Mg3Mn3Se4Te2 (P3m1), under biaxial strain of +3% in the (0001) plane
functional: B1WC
remark: not the ground state
theoretical bandgap: 1.41 eV

HfPdZn2 (F-43m)
functional: PET-OMat-S (machine-learned potential)
heat of formation: -0.42 eV atom⁻¹

NaK2AgO2 (I4/mmm)
functional: PBEsol
C13: 11.75 GPa
C33: 155.7 GPa
C44: 8.97 GPa
Poisson's ratio from the Hill-averaged bulk and shear moduli: 0.281
speed of sound (longitudinal, polycrystalline): 4.323 km/s
shear sound speed (polycrystalline): 2.384 km/s

Ti2AgCu (P4mm)
functional: r2SCAN
heat of formation: -0.08 eV atom⁻¹

CsF2 (I4/mmm), +5.4% shear strain between [110] and [001]
functional: PBEsol
lowest zone-center optical phonon frequency (negative if imaginary): 108.9 cm⁻¹

chalcopyrite ZnGeAs2
functional: r2SCAN
theoretical bandgap: 0.60 eV
measured: band gap 1.15 eV (chalcopyrite, 300 K)

Ta2Nb3CN4 (P-6m2)
functional: LDA
remark: doubtful: it includes the strain energy of another functional's geometry
heat of formation: -1.34 eV atom⁻¹

MgBe2Zn2Te5 (R3m)
functional: PBEsol
bulk modulus B0: 50 GPa

K3Sc2AlSb3H3 (R3)
functional: r2SCAN
static dielectric constant κ: 10.2

CsLi2TeI (I4mm)
functional: HSE06
theoretical bandgap: 3.62 eV

4H-SnS2, under biaxial strain of +3% in the (0001) plane
functional: r2SCAN+D3(BJ)
E(ε) − E(0): 19.25 meV per atom
avg. in-plane stress (+ = tension): 4.318 GPa

NaCa2CsCl6 (R3)
functional: LMBJ
theoretical bandgap: 7.19 eV

Ta2Nb2AsN3 (Pmm2)
functional: HSE06
atomic volume: 12.2 Å3/atom

Au3VSSe3 (R3m)
functional: PBEsol
remark: doubtful
direction-averaged optical dielectric constant: 10.14
static refractive index n(0) averaged over directions: 3.184

InBN2 (P-4m2)
functional: EV93
harmonic average of the effective mass of holes over crystal directions: 0.334 m_e

LaAu3Cu2 (P6/mmm)
functional: optB88-vdW
remark: doubtful: it includes the strain energy of another functional's geometry
heat of formation: -0.33 eV atom⁻¹

BaMnSO (P21/m)
functional: HSE06
theoretical bandgap: 3.15 eV

Ti3VC2P2 (P3m1)
functional: PET-OMAD-S (machine-learned potential)
bulk modulus B0: 198 GPa

Mg2PbS3 (P-3m1)
functional: r2SCAN+SOC
heat of formation: -1.26 eV atom⁻¹

ordered Al0.75In0.25Sb (P-43m)
functional: PBEsol
heat of formation: -0.10 eV atom⁻¹

ScInCdAl (Pmmm)
functional: revTPSS
remark: doubtful
avg. Fermi velocity vF: 7.440 10⁵ m/s

NiZnGa (Amm2)
functional: HSE06
theoretical bandgap: 0.00 eV

Hg2AsI2 (P-1)
functional: PET-OMat-S+D3(BJ) (machine-learned potential)
Hill shear modulus: 7.79 GPa
Hill-averaged Young's modulus: 20.11 GPa
Poisson's ratio from the Hill-averaged bulk and shear moduli: 0.291
speed of sound (longitudinal, polycrystalline): 1.901 km/s
shear sound speed (polycrystalline): 1.032 km/s
Debye temperature from elastic wave velocities: 106.7 K

Fr2CaZnI6 (P-3m1)
functional: HLE16
theoretical bandgap: 3.03 eV